Calculated properties

Q: What does PBEsol give for Al4MoTi in Amm2, No. 38?
A: The density of states within about 0.2 eV of the Fermi level is 0.655 states/eV per atom.

Task: estimate the revPBE result for hexagonal InNi2 (remark: doubtful: the average over energy may be far from the value at the Fermi level itself, and can even change the other way).
Answer: density of states within about 0.2 eV of the Fermi level 0.618 states/eV per atom

Task: estimate the PBEsol result for CrTiCN in R3m (-1% biaxial strain in the (0001) plane).
Answer: density of states within about 0.2 eV of the Fermi level 0.764 states/eV per atom, mean Fermi velocity 2.125 10⁵ m/s, spin polarisation near the Fermi level 40.24 %, energy relative to the unstrained cell 2.148 meV/atom and mean in-plane stress, positive in tension -3.717 GPa

Q: What does LDA give for a 2D sheet of ordered W0.5Mo0.5S0.25Te1.75?
A: The density of states within about 0.2 eV of the Fermi level is 0.269 states/eV per atom.

Q: What does LDA+SOC give for hafnium ditelluride (HfTe2) in P-3m1, No. 164 (uniaxial strain ∥ [1-100]: -1.5%)?
A: The density of states within about 0.2 eV of the Fermi level is 0.325 states/eV per atom and the mean Fermi velocity is 5.210 10⁵ m/s.

Task: estimate the PBE result for MoReTe4 in P-6m2, No. 187 (pressurized to 2 GPa).
Answer: density of states within about 0.2 eV of the Fermi level 0.651 states/eV per atom

Task: estimate the r2SCAN result for Cr2KLaO6 in P4/mmm, No. 123.
Answer: density of states within about 0.2 eV of the Fermi level 0.360 states/eV per atom, spin polarisation near the Fermi level 100 % and largest spin moment on one atom 1.653 μB

Q: What does LDA give for ordered Ge0.5Sn0.5Ta2C2 in P3m1, No. 156?
A: The density of states within about 0.2 eV of the Fermi level is 0.294 states/eV per atom.

Task: estimate the WC result for Co2Fe3Ni in P4/mmm, No. 123.
Answer: density of states within about 0.2 eV of the Fermi level 1.045 states/eV per atom, spin polarisation near the Fermi level -73.38 % and largest spin moment on one atom 2.706 μB

Q: What does PBE give for hcp Re in P63/mmc (-1.6% uniaxial strain along [1-100])?
A: The density of states within about 0.2 eV of the Fermi level is 0.798 states/eV per atom, the energy relative to the unstrained cell is 5.851 meV/atom and the uniaxial stress, positive in tension is -8.045 GPa.

Task: estimate the PBE result for face-centered cubic titanium.
Answer: density of states within about 0.2 eV of the Fermi level 1.727 states/eV per atom and mean Fermi velocity 3.377 10⁵ m/s

Q: What does PBE give for AlCo2Ta in P4/mmm, No. 123?
A: The density of states within about 0.2 eV of the Fermi level is 0.744 states/eV per atom and the mean Fermi velocity is 3.635 10⁵ m/s.

Q: What does PBEsol give for ordered Si2.5Ge0.5C2 in R3m, No. 160 (pressurized to 2.5 GPa) (remark: doubtful: the cell's symmetry or starting geometry may have kept it from a lower structure)?
A: The density of states within about 0.2 eV of the Fermi level is 0.222 states/eV per atom.

Task: estimate the r2SCAN result for ErNi4Ag in F-43m (-0.5% biaxial strain in the (001) plane) (remark: doubtful).
Answer: density of states within about 0.2 eV of the Fermi level 0.773 states/eV per atom, spin polarisation near the Fermi level -57.80 % and energy relative to the unstrained cell 0.543 meV/atom

Task: estimate the optB88-vdW result for 1T-tantalum disulfide.
Answer: density of states within about 0.2 eV of the Fermi level 0.533 states/eV per atom, mean Fermi velocity 4.979 10⁵ m/s, shear modulus (Hill average) 35.60 GPa, Young's modulus (Hill average) 86.96 GPa, elastic constant C11 170.4 GPa and elastic constant C12 37.16 GPa

Q: What does PBEsol give for Co3Fe2Pt3 in R-3m, No. 166?
A: The density of states within about 0.2 eV of the Fermi level is 1.007 states/eV per atom, the spin polarisation near the Fermi level is -66.96 % and the largest spin moment on one atom is 2.847 μB.